First-principles data

With r²SCAN+rVV10, we obtain for NaSnP [P$\bar{3}$m1] a ΔH$_{f}$ of -0.4 eV per atom. With r²SCAN, we obtain for Ni$_{4}$BiSb$_{3}$ [P$\bar{6}$m2] a ΔH$_{f}$ of -0.2 eV per atom.